DFT results

A surface Ti atom (bonded to 5 N, and to O of the adsorbate; 0.1 Å below the adsorbate-free surface's top heavy atom; one of 2 alike) beside intact adsorbed CF3COOH on bare TiN(100) (coverage 0.86 per nm²) was studied in r²SCAN+rVV10 (remark: at best metastable, as a reacted form is lower), where its shortest Ti-N bond distance equals 2.00 Å, its d$_{max}$(Ti–N) equals 2.28 Å and its length of the Ti-O bond to the adsorbed species equals 2.18 Å.